Simulation summary

intermetallic Ti$_2$MoAu (P4/mmm)
functional: r2SCAN
Fermi-level density of states g(E$_F$) in the presence of SOC: 0.79 per eV per atom

Rh2AuAl (P4/mmm)
functional: r2SCAN
Fermi-level density of states g(E$_F$) in the presence of SOC: 0.69 per eV per atom

BaPd6Sn4 (P-6m2)
functional: r2SCAN
Fermi-level density of states g(E$_F$) in the presence of SOC: 0.43 per eV per atom

intermetallic FeNi$_2$Au (I4/mmm)
functional: r2SCAN
Fermi-level density of states g(E$_F$) in the presence of SOC: 0.53 per eV per atom

Ba3MgSn (P21/c)
functional: r2SCAN
Fermi-level density of states g(E$_F$) in the presence of SOC: 0.59 per eV per atom

Ba2Pt9Ga16 (Immm)
functional: r2SCAN
Fermi-level density of states g(E$_F$) in the presence of SOC: 0.35 per eV per atom

Ti$_3$CSbN (P$\bar{3}$m1)
functional: r2SCAN
Fermi-level density of states g(E$_F$) in the presence of SOC: 0.55 per eV per atom

Ba2PtGa3 (Fmmm)
functional: r2SCAN
Fermi-level density of states g(E$_F$) in the presence of SOC: 0.54 per eV per atom

CaPb2IrO6 (P21/c)
functional: r2SCAN
Fermi-level density of states g(E$_F$) in the presence of SOC: 0.07 per eV per atom

K$_2$Np$_2$S$_5$ (potassium neptunium sulfide) (Cmce)
functional: r2SCAN
Fermi-level density of states g(E$_F$) in the presence of SOC: 0.04 per eV per atom

HgPd$_2$PtO$_6$ (mercury palladium platinum oxide) (Cmmm)
functional: r2SCAN
Fermi-level density of states g(E$_F$) in the presence of SOC: 0.16 per eV per atom

half-Heusler MgNiSb
functional: r2SCAN
Fermi-level density of states g(E$_F$) in the presence of SOC: 0.47 per eV per atom

intermetallic NiPdAu (Cmcm)
functional: r2SCAN
Fermi-level density of states g(E$_F$) in the presence of SOC: 0.55 per eV per atom

intermetallic SrCu$_3$Au$_2$ (P6/mmm)
functional: r2SCAN
Fermi-level density of states g(E$_F$) in the presence of SOC: 0.40 per eV per atom

In$_{15}$Bi$_4$Sb (indium bismuth antimonide) (P4/mmm)
functional: r2SCAN+rVV10
Fermi-level density of states g(E$_F$) in the presence of SOC: 0.47 per eV per atom

intermetallic Pt$_5$Zn$_4$In (P4/mmm)
functional: r2SCAN
Fermi-level density of states g(E$_F$) in the presence of SOC: 0.22 per eV per atom

intermetallic Au$_2$PtIn (P4/mmm)
functional: r2SCAN
Fermi-level density of states g(E$_F$) in the presence of SOC: 0.51 per eV per atom

intermetallic W$_2$Mn$_3$Fe (P6$_3$/mmc)
functional: r2SCAN
Fermi-level density of states g(E$_F$) in the presence of SOC: 0.61 per eV per atom
cohesive energy with SOC: 4.79 eV/atom

Ba$_2$CaTaO$_6$ (barium calcium tantalum oxide) (C2/m)
functional: r2SCAN
Fermi-level density of states g(E$_F$) in the presence of SOC: 0.57 per eV per atom

NiTe (nickel telluride) (P4/nmm)
functional: r2SCAN+rVV10
Fermi-level density of states g(E$_F$) in the presence of SOC: 0.58 per eV per atom

ZrVTe$_4$ (zirconium vanadium telluride) (C2/m)
functional: r2SCAN+rVV10
Fermi-level density of states g(E$_F$) in the presence of SOC: 0.40 per eV per atom

intermetallic Hf$_3$NbMn$_4$ (Pmmm)
functional: r2SCAN
Fermi-level density of states g(E$_F$) in the presence of SOC: 0.85 per eV per atom
cohesive energy with SOC: 4.66 eV/atom

Ca4Ir2Zn3 (C2/m)
functional: r2SCAN
Fermi-level density of states g(E$_F$) in the presence of SOC: 0.45 per eV per atom
cohesive energy with SOC: 3.20 eV/atom

Hf$_2$AuSb$_3$ (hafnium gold antimonide) (P$\bar{4}$m2)
functional: r2SCAN
Fermi-level density of states g(E$_F$) in the presence of SOC: 0.51 per eV per atom

Pd$_3$VTe$_4$ (palladium vanadium telluride) (P$\bar{4}$3m)
functional: r2SCAN+rVV10
Fermi-level density of states g(E$_F$) in the presence of SOC: 0.69 per eV per atom

Ti$_2$TaRu$_5$B$_2$ (titanium tantalum ruthenium boride) (P4/mbm)
functional: r2SCAN
Fermi-level density of states g(E$_F$) in the presence of SOC: 0.37 per eV per atom
cohesive energy with SOC: 6.61 eV/atom

Fe$_4$CoPtSi$_2$ (iron cobalt platinum silicide) (P$\bar{4}$m2)
functional: r2SCAN
Fermi-level density of states g(E$_F$) in the presence of SOC: 0.24 per eV per atom
cohesive energy with SOC: 5.01 eV/atom

intermetallic Ca$_2$Au$_2$InAl$_3$ (Cm)
functional: r2SCAN
Fermi-level density of states g(E$_F$) in the presence of SOC: 0.30 per eV per atom

intermetallic Ti$_2$CuAu$_2$ (C2/m)
functional: r2SCAN
Fermi-level density of states g(E$_F$) in the presence of SOC: 0.52 per eV per atom

ScHf$_2$Te$_4$ (scandium hafnium telluride) (C2/m)
functional: r2SCAN+rVV10
Fermi-level density of states g(E$_F$) in the presence of SOC: 0.43 per eV per atom

La7RuPt4 (Cm)
functional: r2SCAN
Fermi-level density of states g(E$_F$) in the presence of SOC: 0.69 per eV per atom
cohesive energy with SOC: 5.37 eV/atom

KAgPuTeSe$_2$ (P2$_1$/m)
functional: r2SCAN+rVV10
Fermi-level density of states g(E$_F$) in the presence of SOC: 0.51 per eV per atom